DFT results

| formula | symmetry | case | method | remark | result |
|---|---|---|---|---|---|
| Na2CdGeS4 | I-42m, no. 121 | - | r2SCAN | - | electron effective mass 0.52 m_0 |
| PtAuAl2 | Fm-3m, no. 225 | - | HSE06 | doubtful: it includes the strain energy of another functional's geometry | formation energy from the elements -0.7 eV atom⁻¹ |
| ScAgCd2 | Fm-3m, no. 225 | (111) biaxial strain, ε = +1.6% | SevenNet-l3i5 (machine-learned potential) | - | mean atomic volume 21 Å³/atom |
| Sc5C3N | P63mc, no. 186 | - | LDA | doubtful: it includes the strain energy of another functional's geometry | formation energy from the elements -0.7 eV atom⁻¹ |